Simulation summary

trigonal Te (10-10)/hexagonal CaP (10-10) interface; r2SCAN+rVV10; separation work 0.926 J/m2; shortest film–substrate distance 2.60 Å; interfacial dipole 1.31 eV
Pmmn Ag3Sn(001) on P63/mmc Mg(10-11); r2SCAN+rVV10; separation work 1.66 J/m2; shortest film–substrate distance 2.74 Å; Φ(Ag3Sn) − Φ(Mg) 0.590 eV
BiOI monolayer/Ag (111) interface; r2SCAN+rVV10; work of adhesion W_adh for rigid separation 0.459 J/m2; interfacial spacing 2.99 Å; WF of the contact 4.45 eV; sheet-induced vacuum level shift -0.252 eV
Fm-3m NdSe(100) on R-3m RbLuSe2(0001); r2SCAN+rVV10 (remark: this method failed a lab check: work of separation); separation work 0.194 J/m2
In0.125Al0.1875Ga0.6875As/GaAs heterostructure, coherently strained to (001)-oriented In0.4375Ga0.5625As; HSE06 + SOC; ΔE_c (GaAs relative to In0.125Al0.1875Ga0.6875As) -0.0745 eV; ΔE_v (In0.125Al0.1875Ga0.6875As relative to GaAs) -0.140 eV; calculated band gap of In0.125Al0.1875Ga0.6875As 1.02 eV; calculated band gap of GaAs 0.806 eV
antiperovskite Sr3BiN (100)/orthorhombic InGaN2 (010) [wurtzite (10-10)] interface; r2SCAN+rVV10; separation work 1.75 J/m2; shortest film–substrate distance 2.24 Å; interfacial dipole -2.23 eV
antiperovskite Na3OCl (100)/cubic SrS (100) heterointerface; r2SCAN+rVV10 with HSE06 band edges; ΔE_v (Na3OCl relative to SrS) -0.310 eV; ΔE_c (Na3OCl relative to SrS) -0.0648 eV
P-3m1 Ag2BaS2(0001) on R-3m Sb2Te3(0001); r2SCAN+rVV10; separation work 0.553 J/m2; shortest film–substrate distance 2.83 Å; interfacial dipole 0.418 eV
cubic Ca (111)/antifluorite K2Te (111) interface; r2SCAN+rVV10; shortest film–substrate distance 3.36 Å; interfacial dipole 2.01 eV
marcasite-type CuSe2 (101)/cubic ZrN (100) interface; r2SCAN+rVV10; separation work 2.11 J/m2; shortest film–substrate distance 2.62 Å; Φ(CuSe2) − Φ(ZrN) 3.17 eV
Sn2InCo3 (P6/mmm); r2SCAN; theoretical density 8.53 g/cm³; energy relative to the most stable decomposition products 34 meV atom⁻¹; cohesive energy of the solid 3.82 eV per atom; density of states at the Fermi level 0.31 per eV per atom
Pbcn FeAl3Si2(001) on I-4 ZnIn2Te4(100); r2SCAN+rVV10 with HSE06 band edges (remark: this method failed a lab check: a barrier's change between two metals on one substrate); Φ_Bn 0.874 eV; Φ_Bp 0.572 eV